Simulation summary

- RuCr2 [Fd-3m, no. 227], neutral ruthenium vacancy defect (Vac_{Ru}), 24-atom cell: TASK density of states within about 0.4 eV of the Fermi level 0.792 states/eV per atom
- Mg4La3Sc [P4/mmm], neutral La vacancy (next to 6 La and 8 Mg), 32-atom cell: AM05 density of states within about 0.4 eV of the Fermi level 1.141 states/eV per atom
- AuAg2GeSe4 [I-4]: SG4 density of states within about 0.4 eV of the Fermi level 0.502 states/eV per atom
- Pt2Ca [P6_3/mmc, no. 194], neutral boron interstitial (B_{i}), 36-atom cell: HSE06 density of states within about 0.4 eV of the Fermi level 0.375 states/eV per atom
- Rh3CuAl2 [P4/mmm], neutral Rh vacancy (14-fold site), 24-atom cell: BEEF-vdW density of states within about 0.4 eV of the Fermi level 0.498 states/eV per atom
- Pd6Ge2S [P-62m, no. 189]: AM05 density of states within about 0.4 eV of the Fermi level 0.370 states/eV per atom
- Al2TiSr3O9 [P-3m1, no. 164], tin dopant on an aluminum site (Sn_{Al}), 1 in 6: r2SCAN+D3(BJ)-ATM density of states within about 0.4 eV of the Fermi level 0.496 states/eV per atom
- In4Pd2Sc3 [P3, no. 143]: PBEsol density of states within about 0.4 eV of the Fermi level 0.433 states/eV per atom
- BiPd8Sr4Sb3 [Fmm2, no. 42]: vdW-DF-C09 density of states within about 0.4 eV of the Fermi level 0.443 states/eV per atom
- C15 Rh2Yb, neutral ytterbium vacancy defect (Vac_{Yb}), 24-atom cell: PBEsol (remark: doubtful) density of states within about 0.4 eV of the Fermi level 4.046 states/eV per atom, net spin moment of the cell 3.54 μB
- Sc5Si3 [P63/mcm], In substituting for Sc (8-fold site), 1 in 30: r2SCAN+SOC density of states within about 0.4 eV of the Fermi level 0.603 states/eV per atom
- Bi2AuLa [P4/nmm, no. 129]: HSE06 density of states within about 0.4 eV of the Fermi level 0.296 states/eV per atom